Simulation summary

crystal; space group; case; functional; remark; result; experimental value
rhombohedral IGZO; R3m; point defect Bi(In), 1 out of 4; r2SCAN+rVV10; -; "calculated largest eigenvalue gap in the neighborhood of the Fermi level 1.547 eV; calculated occupied-unoccupied gap 1.547 eV"; undoped InGaZnO4 (R-3m): band gap = 3.5 eV (single crystal)
Sc4HfTiO10; Cm; Cd substituting for Sc (site 1 of 4), 1 in 12; N12; doubtful: it includes the strain energy of another functional's geometry; ΔE_sub 8.37 eV; -
tetragonal V₄CrMn₃ intermetallic; P4/mmm; (110) surface plane, thickness t = 4.0 Å; PBEsol; -; workfunction 4.69 eV; -
monoclinic tin hafnium zirconium sulfide Sn₄Hf₃ZrS₁₂; Pm; -; PBEsol; -; enthalpy of formation -1.17 eV/atom; -
6H-zinc sulfide; -; -; DD-r2SCANH; -; "calculated largest eigenvalue gap in the neighborhood of the Fermi level 3.892 eV; calculated occupied-unoccupied gap 3.892 eV"; band gap = 3.84 eV (6H)
SrS2O6; R3; sheet, 1 layer; r2SCAN; -; calculated lowest direct bandgap 6.711 eV; -
La2GeI2; P-3m1; sheet, 3 layers; r2SCAN+rVV10; -; energy of cleavage 0.20 J/m2; -
monoclinic Sc₃Al₃N₂O₆; C2/m; point defect V(Sc)× (6-fold site), 28-site supercell; RS-DDH; -; "calculated occupied-unoccupied gap 1.589 eV; net spin magnetization integrated over the cell 1 Bohr magnetons; largest atomic spin magnetic moment 0.679 Bohr magnetons"; -
BaPd2Cu3; P6/mmm; neutral Cu vacancy, 36-atom cell, from the pure elements; MACE-MPA-0 (machine-learned potential); -; defect formation enthalpy ΔHf 0.80 eV; -
tetragonal strontium telluride SrTe₃; P4̄2₁m; (100) surface plane, thickness t = 15.5 Å; HISS; -; ionization potential 5.66 eV; -
orthorhombic silicon monotelluride; Cmc2₁; 2D sheet, 1L nanosheet; SCAN+rVV10; -; energy of cleavage 0.28 J/m2; -
monoclinic barium copper bismuth selenide BaCuBiSe₃; P2₁/m; (010) surface plane, thickness t = 8.3 Å; HSEsol; -; CBM depth below vacuum 3.12 eV; -
SrLa5Ag6; Cmmm; (100) surface, 8.0 Å film; HSE06; -; workfunction 2.85 eV; -
LiInSi2O6; C2/c; Ga substituting for Si, 1 in 8; PBEsol; -; "net spin magnetization integrated over the cell 1 Bohr magnetons; largest atomic spin magnetic moment 0.313 Bohr magnetons"; -
monoclinic Ba₄PoI₄; C2/m; -; PBEsol; -; atomic volume 44.7 Å³ per atom; -
monoclinic zirconium niobium nitride Zr₃Nb₂N₅; C2/m; -; PET-OMat-S (machine-learned potential); -; frequency of the lowest Γ-point optical mode (negative values denote imaginary frequencies) 80.84 cm^-1; -
tetragonal indium gallium antimonide In₂Ga₃Sb₅; I4̄m2; -; r2SCAN+rVV10; doubtful: it includes the strain energy of another functional's geometry; enthalpy of formation -0.18 eV/atom; -
tetragonal yttrium tetraboride; P4/mbm; point defect Cd(Y), 1 out of 8; PET-OMat-S (machine-learned potential); -; ΔE_sub 4.70 eV; -
rhombohedral Ti₄Co₃Pd intermetallic; R3̄m; point defect Co(Pd)×, 32-site supercell; LDA; -; "DOS within ~0.4 eV of EF 1.402 states/eV per atom; near-EF spin polarization 0.93 %; net spin magnetization integrated over the cell 2.659 Bohr magnetons; largest atomic spin magnetic moment 0.369 Bohr magnetons"; -
tetragonal Ti₄Ru₂NiAl₉ intermetallic; P4mm; point defect V(Ti)× (site 4 of 4), relative to the pure elements, supercell of 32 atoms; PBEsol; -; defect formation enthalpy ΔHf 1.93 eV; -
orthorhombic tungsten molybdenum telluride WMoTe₄; Cmm2; 2D sheet, 2 ML; HSE06; -; ionization potential 5.09 eV; -
orthorhombic Si₃C₄; Imm2; point defect N(C) (site 6 of 8), 12.5% N doping; PBEsol; -; DOS within ~0.4 eV of EF 0.060 states/eV per atom; -
cubic MgAg₂Zn intermetallic; Fm3̄m; point defect Ga(Mg), 1 out of 8; r2SCAN; -; ΔE_sub 0.59 eV; -
Y2Ir3PdGa4; C222; Ru substituting for Ir (4-fold site), 1 in 9; HSE06; -; DOS within ~0.4 eV of EF 0.419 states/eV per atom; -